Calculated properties

revTPSS gives MoO₈WZr (Cm) (P = 6 GPa) a hole eff. mass (directional harmonic avg.) of 1.805 m_e.